Calculated properties

Formula, Symmetry, System, Functional, Remark, Result
beta-silicon nitride, -, "Ta-on-Si substitution, net spin 1 μB at charge 0 and 0 μB at charge -1", r2SCAN + one-dimensional multiphonon theory with HSE06 coupling, "the spin is unsure; a lower electronic state was found; from an extrapolated curve; other routes probably dominate; such values missed their lab check badly, and real capture can be far faster", direct multiphonon capture cross-section at 300 K (hole capture at charge -1) 3.1e-24 cm²
monoclinic hafnium oxide, "P21/c, No. 14", "S-on-O substitution, on the O site with 3 Hf neighbours at a mean 2.08 Å, net spin 0 μB at charge +6 and 1 μB at charge +5, in a metastable form at charge +5", DD-r2SCAN + one-dimensional multiphonon theory with HSE06 coupling, "it has rearranged away from the named sites; the same atoms are lower as another defect; one charge is never the lowest (negative U); an unsure charge correction; the carrier changes its orbital on the way; from an extrapolated curve; other routes probably dominate; such values missed their lab check badly, and real capture can be far faster", direct multiphonon capture cross-section at 300 K (electron capture at charge +6) 6.8e-20 cm²
GaN (gallium nitride), -, "Re-on-Ga substitution, net spin 0 μB at charge +4 and 1 μB at charge +3", HISS + one-dimensional multiphonon theory with HSE06 coupling, "an unsure charge correction; other routes probably dominate; the repulsion is overstated; such values missed their lab check badly, and real capture can be far faster", direct multiphonon capture cross-section at 300 K (hole capture at charge +3) 2.5e-24 cm²
4H-silicon carbide, "P63mc, No. 186", "Be-on-C substitution, on the quasi-cubic site of C, net spin 1 μB at charge +3 and 0 μB at charge +2", HISS + one-dimensional multiphonon theory with HSE06 coupling, "it has rearranged away from the named sites; a lower electronic state was found; from an extrapolated curve; other routes probably dominate; such values missed their lab check badly, and real capture can be far faster", direct multiphonon capture cross-section at 300 K (electron capture at charge +3) 1.9e-20 cm²
InGaZnO4 (IGZO), "P2/m, No. 10", "Sb-on-Ga substitution, with its cations ordered, net spin 1 μB at charge +1 and 0 μB at charge 0", HSE06 + one-dimensional multiphonon theory, "one charge is never the lowest (negative U); near or past the s-wave limit, so it only shows fast capture; such values missed their lab check badly, and real capture can be far faster", direct multiphonon capture cross-section at 300 K (electron capture at charge +1) 4.1e-13 cm²; direct multiphonon capture cross-section at 150 K (electron capture at charge +1) 4.3e-13 cm²; direct multiphonon capture cross-section at 450 K (electron capture at charge +1) 3.8e-13 cm²; direct multiphonon capture coefficient at 300 K (electron capture at charge +1) 9.5e-06 cm³/s; activation energy of the capture cross-section near 300 K (electron capture at charge +1) 0.00 eV
alpha-Al2O3, R-3c, "Ru on Al's site, net spin 1 μB at charge -4 and 0 μB at charge -5", HSE06 + one-dimensional multiphonon theory, "one charge is never the lowest (negative U); an unsure charge correction; the repulsion is overstated; such values missed their lab check badly, and real capture can be far faster", direct multiphonon capture cross-section at 300 K (electron capture at charge -4) 1.3e-22 cm²; direct multiphonon capture cross-section at 450 K (electron capture at charge -4) 1.7e-21 cm²; direct multiphonon capture coefficient at 300 K (electron capture at charge -4) 2.4e-15 cm³/s; activation energy of the capture cross-section near 300 K (electron capture at charge -4) 0.18 eV
Si (silicon), -, "Cl at an interstitial site, net spin 0 μB at charge +1 and 1 μB at charge 0", HISS + one-dimensional multiphonon theory with HSE06 coupling, "depends on the cell's size; from an extrapolated curve; near or past the s-wave limit, so it only shows fast capture; depends on where the coupling is taken; such values missed their lab check badly, and real capture can be far faster", direct multiphonon capture cross-section at 300 K (electron capture at charge +1) 2.8e-13 cm²
alpha-quartz silica, -, "Ge-on-Si substitution, net spin 0 μB at charge 0 and 1 μB at charge -1", r2SCAN + one-dimensional multiphonon theory with HSE06 coupling, "the same atoms are lower as another defect; one vibration describes it poorly; from an extrapolated curve; such values missed their lab check badly, and real capture can be far faster", direct multiphonon capture cross-section at 300 K (electron capture at charge 0) 2.6e-21 cm²